First-principles data

With RPBE, we obtain for the Mo (bcc) grain boundary (Σ3, twist, (110) plane) with Ge solute (A = 0.84 nm² per solute) (remark: the same calculation in r2SCAN missed its lab check) a segregation energy from a substitutional site in bulk Mo (negative if bound) (most stable site) of -0.17 eV.
Calculations on the Pt impurity at the Mo(110)/bcc-Ta(110) coincidence-site-lattice interface (1 solute per 0.63 nm², 9:8 surface unit cell match, twist angle 19.5°, Ta strain 1.1% and 1.1%) with DFT-r2SCAN (remark: not checked against measurements; an idealized interface, with no sites tried inside the Ta; an atom of the conductor has entered the other material) yield a segregation energy from a substitutional site in bulk Mo (negative if bound) (most stable site) of -1.46 eV.
Calculations on F at the Mo(110)/bilayer graphene coincidence interface (most stable interstitial site, one solute atom per 1.12 nm², matched at 16:22 surface cells, rotated by 6.2°, graphene strained by -0.1% and -2.6%) with r2SCAN+rVV10 (remark: not checked against measurements; an idealized interface, with no sites tried inside the graphene) yield a segregation energy from a substitutional site in bulk Mo (negative if bound) of -3.97 eV.
With DFT-r2SCAN, we obtain for Ga at the Mo/TiN coincidence phase boundary, (110) plane of Mo against the Ti-terminated (111) plane of TiN (one solute per 0.98 nm² of interface, lattice-matched at 14:13 surface cells with a 0.8° twist, mismatch strain of 0.2% and -2.7% taken up by TiN) (remark: not checked against measurements; an idealized interface, with no sites tried inside the TiN) a segregation energy from a substitutional site in bulk Mo (negative if bound) (most stable site) of -0.42 eV.